Computed values

- amorphous In-Ga-Zn-O (In:Ga:Zn = 4:2:3), nearest metal to an H on metal at an O vacancy holding one H (charge -1; with two electrons trapped on metals): HSE06 on r2SCAN geometries (remark: such values missed their lab check; a learned potential made the glass; most sites may ionize in a larger cell; most sites are probably less stable than at charge +1) mean abs(C_Q) of ⁶⁷Zn for 8 sites with Zn as that atom 22.0 MHz, minimum magnitude of the ⁶⁷Zn quadrupolar coupling constant C_Q over 8 sites where that atom is Zn 14.7 MHz, 8-site maximum of the magnitude of C_Q = eQV_zz/h for Zn-67 where the atom in question is Zn 32.5 MHz, standard deviation (1σ) of the magnitude of the ⁶⁷Zn quadrupolar coupling constant C_Q over 8 Zn sites 6.2 MHz
- Al<sub>3</sub>Sc [Pm-3m], Cu3Au-type (L1_2) structure, compressive loading along [110], other stress components fully relaxed: r2SCAN (remark: past the first instability in r2SCAN) transverse strain perpendicular to the loading direction and to [001] at 30% compressive strain 3.3 %